At the vdW-DF-cx level, ordered MoS1.5Se0.5 in P3m1 (uniaxially strained by -2% along [0001]) shows a me* of 0.59 mₑ.
At the r2SCAN+rVV10 level, Pb4SiC3 in P3m1 (at a pressure of 4 GPa) shows a DOS within ~0.2 eV of EF of 0.274 states/eV per atom.
At the mBJ level, laffittite (AgHgAsS3) ((001) plane strained biaxially by +0.5%) shows a me* of 0.56 mₑ.
According to HSE06, Al4PAsSb2 in P3m1 has a calculated Eg of 0.92 eV.
At the PBE level, Ga2CO in P3m1 (at a pressure of 2.5 GPa) shows an atomic volume of 12.6 Å³ per atom.
At the WC level, Pd6Ge2Si in P-62m shows a DOS within ~0.2 eV of EF of 0.260 states/eV per atom.
At the MACE-MPA-0 (machine-learned potential) level, Sr2NbPbO6 in P4/mmm shows a softest optical mode frequency at q = 0 (negative if unstable) of -213.2 cm^-1.
According to r²SCAN, Fe2CO in R-3m has a DOS within ~0.2 eV of EF of 0.846 states/eV per atom, a Fermi velocity averaged over the Fermi surface of 1.832 10⁵ m/s, a spin polarisation near the Fermi level of -81.02 % and a maximum site-projected spin moment of 2.121 μB.
At the r²SCAN level, Fe in Fm-3m (remark: doubtful) shows a bulk elastic modulus of 316 GPa. In experiments on Fe (Im-3m), the bulk modulus is 168.3 GPa (300 K).
At the LDA level, Sb8Te9 in R-3m (in the unit cell of Bi8Te9) shows a calculated Eg of 0.00 eV.
At the PBE level, NaAuO in Cmme shows a formation energy of -0.74 eV atom⁻¹.
At the GW (G₀W₀@PBEsol) level, 2H-CuAlO2 in P63/mmc shows a calculated Eg of 3.08 eV.